{"compound": "orthorhombic Pd₂GeSi", "space_group": "#31", "method": "SevenNet-0 (machine-learned potential)", "lowest optical phonon at the zone centre (negative if imaginary) [cm⁻¹]": 62.25}
{"compound": "bixbyite In2O3", "space_group": "Ia-3", "system": "neutral In vacancy (site 1 of 2), 40-atom cell", "method": "DFT (r2SCAN)", "net spin moment of the cell [μB]": 3.001, "largest spin moment on one atom [μB]": 0.317}
{"compound": "orthorhombic Ti₂NbN₃", "space_group": "#71", "method": "PET-OMat-S (machine-learned potential)", "volume [Å³/atom]": 10}
{"compound": "tetragonal CdAg", "space_group": "#123", "method": "DFT-PBE", "density of states within about 0.4 eV of the Fermi level [states/eV per atom]": 0.261}